First-principles data

compound, space group, method, remark, result
NiMoTi2, "P4/mmm, no. 123", rev-vdW-DF2, doubtful, average Fermi velocity 2.765 10⁵ m/s
AlCo2Mn, "Fm-3m, no. 225", TPSS, -, average Fermi velocity 1.596 10⁵ m/s; spin polarization P close to the Fermi level 83.89 %; maximum site-projected spin moment 2.642 μ_B